clean Ru(0001) surface, reaction [C3H8N]* + HfCp(NMe2)3 → NMe2* + [C3H8N]Hf(C5H5)(NMe2)2* (HfCp(NMe2)3 = (cyclopentadienyl)tris(dimethylamido)hafnium) at a full inhibitor layer of trimethylamine (bound by NMe3 → C3H8N* + ½ H2; 3.2 per nm²), less one molecule per cell,, 1.57 nm² cell; r2SCAN+rVV10 (remark: not checked against measurements; a product has no bond to the surface, and might desorb); adsorbed-product state energy with respect to the isolated reactants -0.13 eV
the reaction CH2C(C)O* → CHC(C)O* + H* on Mo(110); r2SCAN+rVV10//rev-vdW-DF2 (remark: not checked against measurements); ΔE$_{rxn}$ (species adsorbed separately) 0.02 eV